K2AuAgS2 (C2/m) / r2SCAN+D3(BJ) (remark: doubtful) / hole effective mass (harmonic mean over directions): 0.435 mₑ
Sc3TiAu4 (P4/mmm) / HSE06 hybrid DFT / magnetic moment per atom: 0.20 μ_B/atom
vulcanite CuTe (Pmmn), +4.5% biaxial strain in the (001) plane, other dimensions held / HSE06+D3(BJ) (remark: without LO-TO splitting) / highest phonon wavenumber at q = 0 (without LO–TO splitting): 183 cm⁻¹
ordered TaW0.5Mo1.5 (Amm2) / r2SCAN meta-GGA / density of states within about 0.2 eV of the Fermi energy: 0.480 states/eV per atom / direction-averaged Drude plasma frequency: 7.307 eV / ⟨ρλ⟩ (orientational average): 8.204 10⁻¹⁶ Ω m²
BaSrCa2O4 (P4/mmm) / GGA-PBEsol / bulk modulus B: 95 GPa
NbMo (Amm2) / GGA-PBEsol / room-temperature resistivity: 5.5 uOhm cm
GaAl3Sb3As (Pmm2) / PBE0-1/3 / calculated lowest direct band-gap energy E_dir: 2.373 eV
Li2SrCaBi2 (P-3m1) / PET-MAD-S 1.6 (machine-learned potential) (remark: without LO-TO splitting) / highest phonon wavenumber at q = 0 (without LO–TO splitting): 354 cm⁻¹
Ti2P2TeSe (Imm2) / GGA-PBEsol / Debye temperature from elastic constants: 501.3 K
CdLuNO (Pmma) / r2SCAN-L / hole effective mass (harmonic mean over directions): 0.740 mₑ
BaSrCrTaO6 (F-43m) / WC (remark: not the ground state) / magnetic moment per atom: 0.30 μ_B/atom
Sn3Ge4C (P3m1), under an applied pressure of 1.5 GPa / r2SCAN meta-GGA / calculated band gap: 0.00 eV
Ti3Ru4Cu (Pmmm) / GGA-PBEsol / cell volume per atom: 13.7 Å³ per atom
Hg3SeTe2 (I-4m2), under uniaxial strain of -1.5% in the [100] direction / Stillinger-Weber (force field) (remark: without LO-TO splitting) / highest phonon wavenumber at q = 0 (without LO–TO splitting): 204 cm⁻¹
Ag5Pt (Pmmm) / GGA-PBEsol / cell volume per atom: 16.3 Å³ per atom
Cs2MnF5 (P4/mmm) / MACE-MPA-0+D3(BJ) (machine-learned potential) / cell volume per atom: 23.6 Å³ per atom
AgNO3 (R-3c), +3% shear deformation between [0001] and [11-20] / PBEsol+D3(BJ) / calculated band gap: 1.63 eV
WMoIrPt (Pmmm) / GGA-PBEsol / minimum optical phonon frequency ω_min at the Γ point (imaginary modes negative): 94.32 cm⁻¹ / λ_ep: 0.430 / average distance an electron travels between collisions at room temperature: 8.807 nm
B3AlAsSb3 (P3m1) / mBEEF / calculated band gap: 0.00 eV
NaAuF4 (I4/mcm) / DD-RSH-CAM / calculated band gap: 8.40 eV
ScSiSe3 (R-3) / PET-OMAD-S+D3(BJ) (machine-learned potential) / formation energy per atom: -1.04 eV/atom
Cs3Ag2I (P4/mmm) / rev-vdW-DF2 / bulk modulus B: 10 GPa
L21 Co2FeSi, +2.25% equibiaxial strain in (001), other strain components zero / HSE06 hybrid DFT / minimum optical phonon frequency ω_min at the Γ point (imaginary modes negative): 225.9 cm⁻¹
Y4ZrTiZn6 (C2/m) / HSE06 hybrid DFT / magnetic moment per atom: 0.03 μ_B/atom